Computed values

r2SCAN + a Boltzmann size-effect model predicts that ScPtGa [Pnma] ((001) top surface, current along [010], single crystal with fully diffuse surfaces) (remark: not checked against measurements; its bulk resistivity comes from a calculation that missed its lab check) has a thin-film resistivity at 295 K and 5 nm thickness of 38.9 μΩ cm, a thin-film resistivity at 295 K and 10 nm thickness of 33.0 μΩ cm and a thin-film resistivity at 295 K and 20 nm thickness of 30.1 μΩ cm.